[rev-vdW-DF2] α-cristobalite SiO₂(101) slab bearing 4.9 single silanols (≡Si-OH) per square nanometer of surface, band of the antisymmetric Ga-O stretch of OH bonded to Ga (one mode per cell) at the reacting site before the step Ga-O-H* + HfCl4 → Ga-O-HfCl3* + HCl (earlier: GaMe3 binds at O-H and loses Me as CH4, then H2O replaces the grafted group's Me with OH, releasing CH4 (twice)), 1.6 nm² cell (remark: not checked against measurements; less sure, as it couples to atoms that were held): infrared intensity (per cell, field normal to the surface) = 1.4 km/mol
[DFT (PBEsol)] 2×1-reconstructed (100) face of silicon with each row consisting of identically oriented NH₂–Si–Si–H dimers, band of the rock of CH3 bonded to N (mixed with the rock of CH3 bonded to C; the lower in wavenumber of 2 such; 6 modes per cell) at the reacting site after the step N-H* + Hf(NEtMe)4 → N-Hf(NEtMe)3* + HNEtMe, 1.2 nm² cell (remark: not checked against measurements; the product may have lower forms): infrared intensity (per cell, field normal to the surface) = 2.2 km/mol